Simulation summary

Q: What does PET-OMat-S (machine-learned potential) give for a B-for-Si substitution (site 2 of 5) in GeSi₅ in Pmma, no. 51 (1 of 40 replaced)?
A: The substitution energy is 0.6 eV.